r2SCAN gives diffusion of C along the Σ9 (221)[1-10] symmetric tilt grain boundary of fcc Cu (remark: this method missed its lab check) an energy of the substitutional C above the most stable state of C there of 0.65 eV and an energy of the interstitial C above the most stable state of C there of 0.00 eV.
r2SCAN gives C diffusion along the Σ7 (21-30)[0001] symmetric tilt grain boundary in hcp Ru (remark: this method missed its lab check) an energy of the substitutional C above the most stable state of C there of 0.77 eV and an energy of the interstitial C above the most stable state of C there of 0.00 eV.